First-principles data

RPBE//rev-vdW-DF2 gives SiHN(C(CH$_3$)(NCH(CH$_3$)$_2$))(CH(CH$_3$)$_2$)* → iPr-amd* + SiH* on the Co/Si-terminated CoSi$_2$(110) surface (iPr-amd: N,N'-diisopropylacetamidinate) (remark: not checked against measurements) a reaction energy at infinite separation of the adsorbed species of -0.88 eV.
optB88-vdW//rev-vdW-DF2 predicts that the surface reaction SiH$_4$_ads → SiH$_3$_ads + H_ads on Mo(110) with 2.7 × 10¹⁴ cm⁻² of preadsorbed N(CH$_3$)$_2$ (cell cross-section 1.12 nm^2) (remark: not checked against measurements; an adsorbed state may be short-lived; it may split as it lands) has a reaction energy at infinite separation of the adsorbed species of -0.41 eV.
HSE06-D3(BJ)//r2SCAN+rVV10 predicts that the etch step F(g) → F (on its neighbour Ge), with none of the surface's bonds parted (the first reaction of F• near the Ge-Ge back bond of (*Ge)2GeBr2; once the site has reacted with 1 Br2) on Ge(100) 2×1 with both atoms of every dimer bearing one Br (1.28 nm^2 surface supercell) (remark: not checked against measurements; includes the strain of a crowded layer; its electronic state is in doubt; one ligand starts as a bridge to another atom) has a reaction energy with the separated reactants as the zero of energy of -2.28 eV.
optB88-vdW//rev-vdW-DF2 predicts that the reaction Al(CH3)(Cp)* → Al(CH3)* + (Cp)* on Al/Cu-terminated θ-CuAl2(101) (remark: this method puts whole depositions too far uphill) has a reaction energy at infinite separation of the adsorbed species of 0.02 eV.
optB88-vdW//rev-vdW-DF2 predicts that the decomposition of H$_2$O* to OH* + H* over Ru(10$\bar{1}$5) in the presence of coadsorbed cyclopentadienyl (Cp) at 1.8 nm⁻² (cell cross-section 1.69 nm^2) (remark: not checked against measurements) has a reaction energy at infinite separation of the adsorbed species of -1.00 eV.
r2SCAN+rVV10//rev-vdW-DF2 gives the dissociation of adsorbed Zn(C$_2$H$_5$) into adsorbed Zn and C$_2$H$_5$ on the Pt(111) surface (remark: this method puts whole depositions too far uphill) a reaction energy at infinite separation of the adsorbed species of -0.40 eV.
rev-vdW-DF2 gives the loss of one H atom from adsorbed CH$_3$CHCH$_2$ to the Al/Ru-terminated RuAl(110) surface, leaving CH$_3$CHCH* and H* (remark: not checked against measurements) a reaction energy at infinite separation of the adsorbed species of -0.22 eV.
optB88-vdW//rev-vdW-DF2 gives the decomposition of N$_2$H$_4$* to NH$_2$NH* + H* over Ir(211) in the presence of coadsorbed cyclopentadienyl (Cp) at 1.6 nm⁻² (cell cross-section 1.82 nm^2) (remark: not checked against measurements) a reaction energy at infinite separation of the adsorbed species of -0.68 eV.
rev-vdW-DF2 on r2SCAN+rVV10 geometries predicts that the reaction Ta-O + CH3OH → Ta-OCH3 + H-O of one molecule with one Ta-O bond in amorphous Ta2O5 (mean over 3 typical bonds) (remark: the same calculation in r2SCAN+rVV10 missed its lab check on reaction energies; a learned potential made the glass; the search is unsure in glasses with a metal; at some sites the attacked bond doesn't fully break; at some sites it includes a lasting rearrangement of the glass) has a reaction energy relative to the gas-phase molecule and the pristine glass (negative = exothermic) of 1.33 eV.
rev-vdW-DF2 predicts that the reaction AlH2(N(CH3)3)* → AlH2* + N(CH3)3* on Al-terminated NiAl(100) (remark: this method puts whole depositions too far uphill) has a reaction energy at infinite separation of the adsorbed species of 0.03 eV.
r2SCAN+rVV10 gives the reaction H* + H* → H2(g) (recombinative desorption) at two bonded surface atoms (Ga-H and As-H) on otherwise adsorbate-free GaAs(110) slab with an applied in-plane strain of +3.0% (periodic surface cell, 1.44 nm²) (remark: not checked against measurements) a reaction energy including product desorption of 0.21 eV, an energy of reaction to the adsorbed products (desorption not included) of 0.13 eV and an E$_{des}$ of the gaseous product of 0.08 eV.
r2SCAN+rVV10 predicts that the reaction Zn-O + H2 → Zn-H + H-O of one molecule with one Zn-O bond in amorphous Zn2SiO4 (at one 2.07 Å bond picked as typical, with the attacked Zn bonded to 5 O, and the leaving O to 1 Si and 3 Zn at angles of 96°, 117° and 121° to the bond) (remark: this method missed its lab check on reaction energies; a learned potential made the glass; other bonds change too; the search is unsure in glasses with a metal; reducing the cations instead may be far more favourable) has a reaction energy relative to the gas-phase molecule and the pristine glass (negative = exothermic) of 1.49 eV.